[r²SCAN] ordered Si2.5Ge0.5C2 (Imm2, orthorhombic), substitutional B impurity at the C site (site 1 of 2), 12.5% B doping: mean density of states in a window of roughly ±0.4 eV centred on E_F = 0.035 states/eV per atom
[PBEsol] LaBiScAlO6 (I-4): enthalpy of mixing ΔH_mix from the I4/m end members La2ScAlO6 and Bi2ScAlO6 = -1.893 meV atom⁻¹
[r²SCAN] Sr3Ca3Nb2O8 (Fmmm): cell volume per atom = 14 Å^3/atom
[revPBE] Ga3As2Sb (010) (Imm2, orthorhombic), 12.3 Å thick film: ionization potential = 4.4 eV
[HSE06] TiSiC2 (Cm, monoclinic): theoretical largest eigenvalue gap in the neighborhood of the Fermi level = 1.215 eV, theoretical energy gap between occupied and unoccupied states = 1.215 eV
[PET-OMat-S (machine-learned potential)] MoCr2Si6 (C222, orthorhombic), neutral Cr-on-Mo antisite, 36-atom cell, chemical potentials of the pure elements: defect formation energy = 0.2 eV
[PBE] TiTaNb2N4 (P3m1, trigonal), substitutional C impurity at the N site (next to 3 Ta and 3 Ti), 25% C doping, +1.5% biaxial strain in the (0001) plane: mean density of states in a window of roughly ±0.4 eV centred on E_F = 0.336 states/eV per atom
[LDA] FeOCl (Pmmn, orthorhombic): mean density of states in a window of roughly ±0.2 eV centred on E_F = 1.085 states/eV per atom, spin polarisation in the vicinity of the Fermi level = -46.66 %, maximum local spin moment = 3.045 μB